Pt7Sb (Fm-3m); r²SCAN; magnetic moment per atom 0.00 Bohr magnetons per atom
Li5Pt2H12 (R-3m); r²SCAN; magnetic moment per atom 0.00 Bohr magnetons per atom
orthorhombic YMgAl (Imma); PBE; magnetic moment per atom 0.00 Bohr magnetons per atom
Mg4O(SO4)3 (I-43m); PBE; magnetic moment per atom 0.00 Bohr magnetons per atom
tetragonal Ta₅RuB₄ (P4/m); PBE; magnetic moment per atom 0.00 Bohr magnetons per atom
Mn3CoSb2Te2 (P2/m); r2SCAN+rVV10; magnetic moment per atom 1.65 Bohr magnetons per atom
triclinic Ba₃La₂Fe₃O₁₂ (P1); r2SCAN+U; magnetic moment per atom 0.60 Bohr magnetons per atom
cubic Ba₂BiTaO₆; HSE06; magnetic moment per atom 0.00 Bohr magnetons per atom
CaAl2Se4 (R-3m); HSEsol; magnetic moment per atom 0.00 Bohr magnetons per atom
tetragonal KN₃ (I4/mcm); r2SCAN+rVV10; magnetic moment per atom 0.00 Bohr magnetons per atom
triclinic Fe₃GaS₆ (P1); r2SCAN+rVV10; magnetic moment per atom 0.00 Bohr magnetons per atom
triclinic Li₃Fe₂SnO₆ (P-1); r2SCAN+U; magnetic moment per atom 0.00 Bohr magnetons per atom
LaAcPt2Ge6 (P4mm); r²SCAN; magnetic moment per atom 0.00 Bohr magnetons per atom
cubic CrTiCl₈ (F-43m); PBE; magnetic moment per atom 0.20 Bohr magnetons per atom
orthorhombic MgS₂ (Pbca); r²SCAN; magnetic moment per atom 0.00 Bohr magnetons per atom
monoclinic Sr₂RhNbO₆ (P2₁/c); PBE; magnetic moment per atom 0.00 Bohr magnetons per atom
orthorhombic RbMn₄AsSe₃ (Cmcm); r2SCAN+rVV10; magnetic moment per atom 0.00 Bohr magnetons per atom
orthorhombic Mg(OH)₂ (Cmc2₁); r2SCAN+U+rVV10; magnetic moment per atom 0.00 Bohr magnetons per atom
monoclinic CaReO₃ (P2₁/m); r²SCAN; magnetic moment per atom 0.00 Bohr magnetons per atom
hexagonal NaSiB (P6₃/mmc); r2SCAN+rVV10; magnetic moment per atom 0.00 Bohr magnetons per atom
Ruddlesden–Popper Cs₂PbI₂Cl₂; r²SCAN; magnetic moment per atom 0.00 Bohr magnetons per atom
monoclinic Pd₂InGa (P2₁/c); r²SCAN; magnetic moment per atom 0.00 Bohr magnetons per atom
tetragonal Ca₂IrN₃ (I4mm); PBE; magnetic moment per atom 0.00 Bohr magnetons per atom
monoclinic Cs₅AuTe₂ (C2/c); PBE; magnetic moment per atom 0.00 Bohr magnetons per atom